DFT results

HISS run on an N vacancy with added Cl near the interface of Al2SiO5 on GaN(0001), 1.5 Å into the GaN from interface 1, the Ga face, (0001), of GaN against Al2SiO5 (remark: one site in one model; the defect moves or rebonds away from this site; includes a wider rearrangement of the stack; not checked against measurements) finished: passivation reaction energy relative to Cl2 molecules, with the Fermi level at GaN midgap (negative if exothermic) = 0.10 eV, ΔEr of passivation by HCl releasing 1/2 H2 (ΔEr < 0 exothermic), EF = midgap of GaN = 1.12 eV
HSE06 hybrid DFT run on V_O with added Cl near the a-HfO2/a-InGaZnO4 interface, 5.7 Å from interface 1 on the amorphous HfO2 side (remark: one site in one model; a lower structure may be missing; the passivant doesn't stay bonded at the defect; includes a wider rearrangement of the stack; its depth differs with its charge; not checked against measurements) finished: DFT reaction energy of passivation against Cl2 molecules, EF at mid-gap in amorphous InGaZnO4 (negative values exothermic) = -0.05 eV, ΔE of the reaction defect + HCl → passivated defect + 1/2 H2 at EF = midgap of amorphous InGaZnO4 (ΔE < 0 exothermic) = 0.93 eV